DFT results

DFT (r2SCAN) run on ordered Ga1.5Al0.5O3 in Cm, N_O (site 2 of 6), on 1 of 18 sublattice sites finished: net spin moment of the cell = 1 μB, largest spin moment on one atom = 0.610 μB
DFT (PBE) run on ordered Cd0.75Zn0.25S in P-43m, neutral V_Zn, supercell size: 32 atoms (remark: doubtful: the moment doesn't fit the electron count, so bands are partly filled on this k-mesh) finished: net spin moment of the cell = 0.672 μB, largest spin moment on one atom = 0.058 μB
DFT (PBEsol) run on B2 CoFe, Zn_Co, on 1 of 16 sublattice sites finished: net spin moment of the cell = 69.09 μB, largest spin moment on one atom = 2.673 μB
optB88-vdW run on beta-silicon nitride, neutral V_Si, supercell size: 28 atoms (remark: doubtful: the moment doesn't fit the electron count, so bands are partly filled on this k-mesh) finished: net spin moment of the cell = 2.427 μB, largest spin moment on one atom = 0.648 μB
vdW-DF-C09 run on carbon in Ia-3, Al_C, on 1 of 32 sublattice sites finished: net spin moment of the cell = 0.963 μB, largest spin moment on one atom = 0.390 μB
DFT (r2SCAN) run on ordered W0.75Mo0.25O3 in P4, Nb_W (site 1 of 3), on 1 of 6 sublattice sites (remark: doubtful) finished: net spin moment of the cell = 0.352 μB, largest spin moment on one atom = 0.067 μB
BLYP run on ordered Mg0.5Zn0.5O in P3m1, Ni_Zn, on 1 of 9 sublattice sites finished: net spin moment of the cell = 2 μB, largest spin moment on one atom = 1.548 μB
PBE+D3(BJ) run on Ca2SiCO6 in R32, Na_Ca, dopant: Na, 12.5% finished: net spin moment of the cell = 1 μB, largest spin moment on one atom = 0.119 μB